We ran PBEsol-1/2 on N 2p and O 2p on CdGaON (Pca21) (shells: N 2p O 2p) and found that its E_g,dir − E_g (PBEsol-1/2 on N 2p and O 2p) is 0.00 eV.